Q: What does PBEsol ΔSCF on r2SCAN geometries give for molybdenum on the zirconium site (Mo$_\text{Zr}$) in monoclinic O$_{2}$Zr in P2$_{1}$/c (charge +2, atom: Zr with 7 O at 2.04 to 2.24 Å, 4.0 Å from the defect) (remark: such values missed their lab check, which had only other elements)?
A: The core-level Zr 3d binding-energy shift (relative to the perfect crystal) is 0.49 eV.